## AuIn2Sb2 [P2/c], (001) surface, 5.7 Å film
DFT (PBEsol) results
E$_{vac}$ − E$_F$: 3.97 eV

## SiGe [#8], Ga$_{Si}$ defect (site 4 of 5), 1/15 substitution
PW91 results
remark: doubtful: it includes the strain energy of another functional's geometry
substitution energy: 0.22 eV

## WMoTe$_3$Se, atomically thin sheet
r2SCAN meta-GGA results
enthalpy of mixing from the two-dimensional end members WMoTe$_4$ and WMoSe$_4$ of the same structure type: -12.36 meV atom⁻¹

## alpha-MgCl$_2$ [#166]
r2SCAN+D3(BJ) results
computed min. direct gap: 6.479 eV
measured: band gap 9.2 eV

## villiaumite (NaF)
r2SCAN+D4 results
ω$_{max}$(Γ) of the simulation cell: 300.8 1/cm

## zinc-blende GaBi(110) [#216], 9.0 Å slab
DFT (PBEsol) results
ionization energy: 4.05 eV

## TaMoSe$_4$ [#187], V$_{Mo}^{×}$ defect, (0001) biaxial strain ε = -0.75%, 24-atom cell, relative to the pure elements
optB88-vdW results
remark: doubtful: it includes the strain energy of another functional's geometry
formation enthalpy: 4.78 eV

## ZrTi$_3$Si$_8$ [#38], V$_{Si}^{×}$ defect (next to 2 Si, 4 Ti and 2 Zr), 36 atoms/cell
DFT (PBEsol) results
average DOS within approximately ±0.4 eV of the Fermi level: 0.307 states/eV per atom

## HfVSe4 [P21/c], (001) surface, 11.9 Å film
r2SCAN meta-GGA results
magnetic moment: 0.17 μ_B/atom

## SnSi2Ge3 [Cmc21]
PET-MAD-S 1.6 (machine-learned potential) results
modulus of rigidity (Hill average): 43.58 GPa
Hill Young's modulus E$_H$: 107.7 GPa
ω$_{max}$(Γ) of the simulation cell: 398.8 1/cm
SiGe–SnGe mixing energy (P63mc endmembers as reference): 16.00 meV atom⁻¹
Poisson's ratio (Voigt–Reuss–Hill average): 0.235
empirically predicted hardness H$_V$: 6.581 GPa

## In, (001)-oriented film, thickness ≈ 13 Å, W substituted for the outermost In
r2SCAN meta-GGA results
remark: doubtful
average DOS within approximately ±0.2 eV of the Fermi level: 0.779 states/eV per atom

## ZnO, (10$\bar{1}$0)-oriented film, thickness ≈ 11 Å, Cu substituted for the outermost Zn
WC results
magnetic moment: 0.00 μ_B/atom

## Sb$_2$Te$_3$ [#62], atomically thin sheet, 2-layer
HSE06@PBE results
ionization energy: 4.73 eV

## hcp Re, W$_{Re}$ defect, 1/36 substitution
DFT (PBEsol) results
length of lattice vector a: 2.750 angstrom
lattice parameter c: 4.458 angstrom
mean dopant-site bond length (CN = 12): 2.762 angstrom
relative change in volume per atom: 0.267 %

## Co$_4$Pd$_3$(100) [#12], 15.6 Å slab
MEAM (force field) results
E$_{surf}$: 2.20 J m⁻²

## Ga$_2$AsSb(11$\bar{2}$0) [#156], 8.3 Å slab
DFT-LDA results
ionization energy: 5.14 eV